{"formula": "HfGe", "sg": "F4̄3m", "case": "using the PbGe cell parameters", "xc": "PET-OMAD-S (machine-learned potential)", "remark": "without LO-TO splitting", "ω_max(Γ) [cm^-1]": 163}
{"formula": "MgHfTa₂", "sg": "Pmm2", "case": "at p = 8 GPa", "xc": "PBEsol", "volume [Å3/atom]": 18.1}